Calculated properties

K$_2$PuW$_3$O$_{12}$ (R$\bar{3}$m, #166)
functional: r²SCAN+U
average partial charge on potassium by Bader partitioning: 0.92 e
average partial charge on plutonium by Bader partitioning: 2.56 e
average partial charge on tungsten by Bader partitioning: 3.26 e
average partial charge on oxygen by Bader partitioning: -1.18 e

SrZnOTe (Cmc2$_1$, #36)
functional: DFT (r2SCAN)
average partial charge on strontium by Bader partitioning: 1.54 e
average partial charge on zinc by Bader partitioning: 0.96 e
average partial charge on oxygen by Bader partitioning: -1.36 e
average partial charge on tellurium by Bader partitioning: -1.14 e